DFT results

* amorphous SiO2 with 4.1 OH per nm², band of the antisymmetric C-H stretch of CH3 bonded to C (2 modes per cell) at the reacting site after the step O-H* + (O)2Hf(NEtMe)2* → (O)3Hf(NEtMe)* + HNEtMe (earlier: Hf(NEtMe)4 binds at O-H and loses NEtMe as HNEtMe, then the grafted group loses NEtMe as HNEtMe to another O-H), 1.5 nm² cell: r2SCAN+rVV10 (remark: not checked against measurements; one small patch, and a learned potential made the glass; the product may have lower forms) infrared intensity (per cell, field normal to the surface) 22 km/mol
* β-Si₃N₄(0001) covered with NH₂ (6.0 nm⁻²) and NH (6.0 nm⁻²), band of the twist of NH2 bonded to Hf and Si (mixed with the wag of NH2 bonded to Hf and Si; the higher in wavenumber of 2 such; one mode per cell) at the reacting site before the step N-HfCl2(NH2)* + NH3 → N-HfCl(NH2)2* + HCl (earlier: HfCl4 binds at N-H and loses Cl as HCl, then NH3 replaces the grafted group's Cl with NH2, releasing HCl), 1.5 nm² cell: rev-vdW-DF2 (remark: not checked against measurements) infrared intensity (per cell, field normal to the surface) 19 km/mol